| crystal | symmetry | method | remark | result |
|---|---|---|---|---|
| rhombohedral Pt4Cu3 | R3, no. 146 | DFT-r2SCAN | - | stiffness matrix element C11 323 GPa; stiffness matrix element C12 179 GPa; stiffness matrix element C13 167 GPa; stiffness matrix element C33 327 GPa; stiffness matrix element C44 58.2 GPa; stiffness matrix element C14 19.7 GPa |
| triclinic Gd5Mo2O12 | P1, no. 1 | r2SCAN+U | - | stiffness matrix element C45 0.0 GPa; stiffness matrix element C46 1.4 GPa; stiffness matrix element C56 7.0 GPa |
| monoclinic NdMoReO8 | P21/c, no. 14 | DFT-r2SCAN | - | stiffness matrix element C46 -4.9 GPa |
| Ba2Sn | Pnma | DFT-r2SCAN | - | stiffness matrix element C44 10.0 GPa; stiffness matrix element C55 13.0 GPa; stiffness matrix element C66 17.3 GPa |
| orthorhombic Sc2HfCu3 | Cmmm, no. 65 | DFT-r2SCAN | - | stiffness matrix element C11 172 GPa; stiffness matrix element C12 66.6 GPa; stiffness matrix element C13 91.2 GPa; stiffness matrix element C22 172 GPa; stiffness matrix element C23 83.4 GPa; stiffness matrix element C33 147 GPa |
| orthorhombic RhNbO4 | Cmmm, no. 65 | DFT-r2SCAN | - | stiffness matrix element C44 65.6 GPa; stiffness matrix element C55 133 GPa; stiffness matrix element C66 8.7 GPa |
| Zn(NO3)2·2H2O | P21/c | r2SCAN+rVV10 | - | stiffness matrix element C11 65.6 GPa; stiffness matrix element C12 15.3 GPa; stiffness matrix element C13 19.9 GPa; stiffness matrix element C22 47.0 GPa; stiffness matrix element C23 26.1 GPa; stiffness matrix element C33 53.2 GPa |
| C6H4BF3N2Se | P-1 | r2SCAN+rVV10 | - | stiffness matrix element C24 2.5 GPa; stiffness matrix element C25 -2.2 GPa; stiffness matrix element C26 2.3 GPa; stiffness matrix element C34 -4.8 GPa; stiffness matrix element C35 -1.0 GPa; stiffness matrix element C36 -1.8 GPa |
| orthorhombic BaSrAuGe2Si | Fmmm, no. 69 | DFT-r2SCAN | - | stiffness matrix element C11 140 GPa; stiffness matrix element C12 23.6 GPa; stiffness matrix element C13 38.3 GPa; stiffness matrix element C22 90.1 GPa; stiffness matrix element C23 23.0 GPa; stiffness matrix element C33 145 GPa |
| RuAl3 | Cmcm | DFT-r2SCAN | - | stiffness matrix element C44 58.2 GPa; stiffness matrix element C55 96.6 GPa; stiffness matrix element C66 95.3 GPa |
| Pd4Pt2Bi | C2/m | DFT-r2SCAN | - | stiffness matrix element C11 261 GPa; stiffness matrix element C12 160 GPa; stiffness matrix element C13 141 GPa; stiffness matrix element C22 206 GPa; stiffness matrix element C23 166 GPa; stiffness matrix element C33 197 GPa |
| orthorhombic Tb3NiSi2 | Pnma, no. 62 | DFT-r2SCAN | - | stiffness matrix element C44 65.6 GPa; stiffness matrix element C55 49.4 GPa; stiffness matrix element C66 60.4 GPa |
| tetragonal Hf2IrB2 | P4/mbm, no. 127 | DFT-r2SCAN | - | stiffness matrix element C11 487 GPa; stiffness matrix element C12 114 GPa; stiffness matrix element C13 146 GPa; stiffness matrix element C33 420 GPa; stiffness matrix element C44 189 GPa; stiffness matrix element C66 183 GPa |
| cubic Cu7Ga | Fm-3m, no. 225 | DFT-r2SCAN | - | stiffness matrix element C11 193 GPa; stiffness matrix element C12 138 GPa; stiffness matrix element C44 86.7 GPa |
| rhombohedral Sc4Ir2PdGa | R-3m, no. 166 | DFT-r2SCAN | - | stiffness matrix element C11 212 GPa; stiffness matrix element C12 108 GPa; stiffness matrix element C13 95.4 GPa; stiffness matrix element C33 221 GPa; stiffness matrix element C44 41.6 GPa; stiffness matrix element C14 -17.2 GPa |
| Li13P4N10Br3 | Fm-3m | DFT-r2SCAN | - | stiffness matrix element C11 172 GPa; stiffness matrix element C12 17.5 GPa; stiffness matrix element C44 26.0 GPa |
| monoclinic C16H12CoN2O6 | P21/c, no. 14 | r2SCAN+rVV10 | - | stiffness matrix element C44 9.3 GPa; stiffness matrix element C55 18.2 GPa; stiffness matrix element C66 8.4 GPa; stiffness matrix element C15 21.7 GPa; stiffness matrix element C25 5.6 GPa; stiffness matrix element C35 9.0 GPa |
| monoclinic SrSeS2 | C2/c, no. 15 | r2SCAN+rVV10 | elastically unstable | stiffness matrix element C11 82.5 GPa; stiffness matrix element C12 34.1 GPa; stiffness matrix element C13 25.3 GPa; stiffness matrix element C22 41.4 GPa; stiffness matrix element C23 15.5 GPa; stiffness matrix element C33 38.4 GPa |
| triclinic ZnHPO4·H2O | P-1, no. 2 | r2SCAN+rVV10 | - | stiffness matrix element C24 4.2 GPa; stiffness matrix element C25 -0.2 GPa; stiffness matrix element C26 11.0 GPa; stiffness matrix element C34 -2.1 GPa; stiffness matrix element C35 9.5 GPa; stiffness matrix element C36 -2.9 GPa |
| monoclinic PtTe2F | C2/m, no. 12 | r2SCAN+rVV10 | - | stiffness matrix element C44 17.3 GPa; stiffness matrix element C55 8.1 GPa; stiffness matrix element C66 32.3 GPa; stiffness matrix element C15 2.4 GPa; stiffness matrix element C25 -5.6 GPa; stiffness matrix element C35 -17.0 GPa |
| hexagonal Y3Mg3PtCuAl | P-6, no. 174 | DFT-r2SCAN | - | stiffness matrix element C11 94.6 GPa; stiffness matrix element C12 42.1 GPa; stiffness matrix element C13 60.5 GPa; stiffness matrix element C33 92.0 GPa; stiffness matrix element C44 50.4 GPa |
| NiSnF4 | P-1 | r2SCAN+U | - | stiffness matrix element C11 81.2 GPa; stiffness matrix element C12 27.3 GPa; stiffness matrix element C13 19.3 GPa; stiffness matrix element C22 85.6 GPa; stiffness matrix element C23 18.6 GPa; stiffness matrix element C33 67.7 GPa |
| monoclinic DyMoO4F | P21/c, no. 14 | DFT-r2SCAN | - | stiffness matrix element C46 4.7 GPa |
| tetragonal Hf3Ru2Ir | P4/mmm, no. 123 | DFT-r2SCAN | - | stiffness matrix element C11 318 GPa; stiffness matrix element C12 177 GPa; stiffness matrix element C13 138 GPa; stiffness matrix element C33 367 GPa; stiffness matrix element C44 82.3 GPa; stiffness matrix element C66 86.5 GPa |
| monoclinic CaMnF5 | C2/c, no. 15 | r2SCAN+U | - | stiffness matrix element C46 -7.6 GPa |
| AuSn3Sb2 | Immm | r2SCAN+rVV10 | - | stiffness matrix element C11 84.8 GPa; stiffness matrix element C12 73.0 GPa; stiffness matrix element C13 19.2 GPa; stiffness matrix element C22 99.9 GPa; stiffness matrix element C23 30.1 GPa; stiffness matrix element C33 153 GPa |
| KBiCu2S3 | P-1 | DFT-r2SCAN | - | stiffness matrix element C44 12.3 GPa; stiffness matrix element C55 22.7 GPa; stiffness matrix element C66 15.9 GPa; stiffness matrix element C14 -1.4 GPa; stiffness matrix element C15 -4.2 GPa; stiffness matrix element C16 -7.2 GPa |
| monoclinic Hf2TiNbC4 | P2/m, no. 10 | DFT-r2SCAN | - | stiffness matrix element C46 8.8 GPa |
| MoP2O7 | P21/c | r2SCAN+U | - | stiffness matrix element C11 94.5 GPa; stiffness matrix element C12 66.3 GPa; stiffness matrix element C13 69.3 GPa; stiffness matrix element C22 108 GPa; stiffness matrix element C23 67.9 GPa; stiffness matrix element C33 153 GPa |
| tetragonal BaCu2Se2 | I4/mmm, no. 139 | DFT-r2SCAN | - | stiffness matrix element C11 118 GPa; stiffness matrix element C12 21.8 GPa; stiffness matrix element C13 43.4 GPa; stiffness matrix element C33 101 GPa; stiffness matrix element C44 15.2 GPa; stiffness matrix element C66 16.2 GPa |
| orthorhombic ZnNiSiO4 | Cmcm, no. 63 | r2SCAN+U | - | stiffness matrix element C11 265 GPa; stiffness matrix element C12 86.2 GPa; stiffness matrix element C13 73.9 GPa; stiffness matrix element C22 321 GPa; stiffness matrix element C23 161 GPa; stiffness matrix element C33 365 GPa |
| CaPt4Al6 | P-6m2 | DFT-r2SCAN | - | stiffness matrix element C11 198 GPa; stiffness matrix element C12 116 GPa; stiffness matrix element C13 120 GPa; stiffness matrix element C33 185 GPa; stiffness matrix element C44 56.5 GPa |